Computed values

Within revPBE, a nanosheet of MoW$_3$S$_4$Se$_4$ (remark: doubtful: it includes the strain energy of another functional's geometry) is found to have an energy of mixing from WSSe and MoSSe as such sheets of -1.566 meV/atom.
A nanosheet of MoWS$_2$Se$_2$ was studied in Stillinger-Weber (force field) (remark: doubtful: the cell and its end members may not have kept one structure), where its energy of mixing from WSSe and MoSSe as such sheets equals 0.063 meV/atom.
Within PET-OMat-S+D3(BJ) (machine-learned potential), a nanosheet of MoW$_2$S$_3$Se$_3$ (remark: doubtful: the cell and its end members may not have kept one structure) is found to have an energy of mixing from WSSe and MoSSe as such sheets of 0.633 meV/atom.